We ran GGA-PBEsol on a fluorine atom occupying a carbon lattice site (F_C) in AgBC4N4 (#215) (1 in 12) and found that its M_tot per cell is 1 μB and its largest local magnetic moment (spin contribution) is 0.804 μB.

We ran r2SCAN+rVV10 on Cd substituting for Ge in orthorhombic CuGeO3 (Pmma) (1 in 6) (remark: not the ground state) and found that its M_tot per cell is 4 μB and its largest local magnetic moment (spin contribution) is 0.690 μB.

When Fe substituting for Ni in CoNi2Sn4 (R-3m) (1 in 8) is calculated with r²SCAN (remark: doubtful), the M_tot per cell is 7.121 μB.

We ran r²SCAN on a tungsten atom occupying a rhenium lattice site (W_Re) in NiRe2O8 (#164) (1 in 6) and found that its M_tot per cell is 7 μB and its largest local magnetic moment (spin contribution) is 1.821 μB.